First-principles data

compound, symmetry, case, method, result
Ca2ZnO3, C2/m, -, PBEsol, calculated smallest valence-to-conduction band gap at the same k-point 3.208 eV
Ag2Ga2S3Te, #5, -0.75% biaxial strain in the (010) plane, OFR2, calculated smallest valence-to-conduction band gap at the same k-point 0.999 eV
CaAg2GeS4, #23, -, HSE06, calculated smallest valence-to-conduction band gap at the same k-point 1.745 eV
W2S3Te, P3m1, "+2% uniaxial strain along [11-20], other dimensions held", r2SCAN+D3(BJ), calculated smallest valence-to-conduction band gap at the same k-point 0.882 eV
ZrPbO4, #65, on the lattice of ZrSnO4, HSE06, calculated smallest valence-to-conduction band gap at the same k-point 3.087 eV
Sr2TeH2, #139, on the lattice of Ca2TeH2, MS2, calculated smallest valence-to-conduction band gap at the same k-point 2.021 eV
Mg8SeSTe6, Pm, -2% uniaxial strain along [010], HSE06, "calculated smallest valence-to-conduction band gap at the same k-point 3.216 eV; energy relative to the unstrained structure 1.617 meV atom⁻¹; σ (uniaxial, tension positive) -0.837 GPa"
B2AsSb, #160, +0.8% biaxial strain in the (0001) plane, sX-LDA, calculated smallest valence-to-conduction band gap at the same k-point 1.619 eV